Dion–Jacobson RbNaCa2Nb4O13
functional: r2SCAN
effective mass of electrons: 0.46 mₑ

Mn(PO4)(OH) [P-1]
functional: r2SCAN+U
effective mass of electrons: 1.80 mₑ

Na2CuSnSe4 [I-4]
functional: r2SCAN+rVV10
effective mass of electrons: 1.90 mₑ

La5Ir2O12 [C2/m]
functional: r2SCAN
effective mass of electrons: 41.00 mₑ

zuktamrurite (iron diphosphide)
functional: r2SCAN
effective mass of electrons: 1.20 mₑ

Cs3RbNp2Te6 [C2/m]
functional: r2SCAN+rVV10
effective mass of electrons: 46.00 mₑ

NaSr3Cl7 [Cmcm]
functional: r2SCAN+rVV10
effective mass of electrons: 0.46 mₑ

Cs2LiAu3F12 [R-3]
functional: r2SCAN
effective mass of electrons: 15.00 mₑ

AgCu3In4Te8 [P1]
functional: r2SCAN+rVV10
effective mass of electrons: 0.07 mₑ

hafnium diphosphate [Pnnm]
functional: r2SCAN
effective mass of electrons: 0.86 mₑ

TlGaF4 [C2/c]
functional: r2SCAN
effective mass of electrons: 0.54 mₑ

Cs2ThBr4F2 [C2/m]
functional: r2SCAN+rVV10
effective mass of electrons: 2.60 mₑ

Ba3PrRhO6 [R-3c]
functional: r2SCAN
effective mass of electrons: 2.00 mₑ

magnesium monosulfide [P6_3mc]
functional: r2SCAN
effective mass of electrons: 0.29 mₑ

Pb(PF6)2 [P-4m2]
functional: r2SCAN+rVV10
effective mass of electrons: 1.40 mₑ

K3Ac(BO3)2 [P-3m1]
functional: r2SCAN
effective mass of electrons: 0.52 mₑ